{"compound": "AgCu2PS4", "space_group": "Pmn21, no. 31", "system": "Ag-site Ni, 1/4 substitution", "method": "vdW-DF2", "M_tot per cell [μB]": 0.999, "highest spin magnetic moment among all atomic sites [μB]": 0.677}
{"compound": "Ga2MnO8W", "space_group": "Cmmm, no. 65", "system": "neutral H in an interstitial position, supercell of 24 atoms", "method": "r2SCAN meta-GGA", "M_tot per cell [μB]": 7, "highest spin magnetic moment among all atomic sites [μB]": 3.341}
{"compound": "I2Mg2Se", "system": "Se-site Sb in a sheet, 1/7 substitution", "method": "vdW-DF2", "M_tot per cell [μB]": 1, "highest spin magnetic moment among all atomic sites [μB]": 0.251}
{"compound": "AgCsKSb", "space_group": "P21/m, no. 11", "system": "neutral interstitial Sb, supercell of 32 atoms", "method": "r2SCAN meta-GGA", "M_tot per cell [μB]": 1, "highest spin magnetic moment among all atomic sites [μB]": 0.202}
{"compound": "β-NaFeO2-type MgN2Si", "system": "Mg-site Sb, 12.5% Sb-doped", "method": "optB86b-vdW", "M_tot per cell [μB]": 0.999, "highest spin magnetic moment among all atomic sites [μB]": 0.278}
{"compound": "CuGa4InO8", "space_group": "F-43m, no. 216", "system": "neutral In-on-Ga antisite, supercell of 28 atoms", "method": "HSE06 hybrid DFT", "M_tot per cell [μB]": 0.000, "highest spin magnetic moment among all atomic sites [μB]": 0.000}
{"compound": "Co2GaGe", "space_group": "Fm-3m", "system": "neutral Ge vacancy, 32-atom cell", "method": "r2SCAN meta-GGA", "remark": "doubtful", "M_tot per cell [μB]": 9.882}
{"compound": "B2Co2O5", "space_group": "P-1, no. 2", "system": "Co-site In (site 2 of 2), 1/8 substitution", "method": "r2SCAN+rVV10", "M_tot per cell [μB]": 20, "highest spin magnetic moment among all atomic sites [μB]": 2.636}
{"compound": "stannite CdCu2SnTe4", "system": "Cu-site Fe, 1/8 substitution", "method": "r2SCAN meta-GGA", "M_tot per cell [μB]": 3.074, "highest spin magnetic moment among all atomic sites [μB]": 3.015}
{"compound": "Ta2O5", "space_group": "Cmmm", "system": "Fe substituting for Ta, 1 in 8", "method": "r2SCAN+rVV10", "M_tot per cell [μB]": 3, "highest spin magnetic moment among all atomic sites [μB]": 2.169}
{"compound": "Fr2Se2Zn", "space_group": "Ibam, no. 72", "system": "Zn-site Ga, 1/6 substitution", "method": "r2SCAN meta-GGA", "M_tot per cell [μB]": 0.999, "highest spin magnetic moment among all atomic sites [μB]": 0.221}
{"compound": "CrMnO4", "space_group": "Cmcm", "system": "Sc substituting for Cr, 1 in 6", "method": "DFT (PBEsol)", "remark": "not the ground state; doubtful: the moment doesn't fit the electron count, so bands are partly filled on this k-mesh", "M_tot per cell [μB]": 26.72, "highest spin magnetic moment among all atomic sites [μB]": 3.380}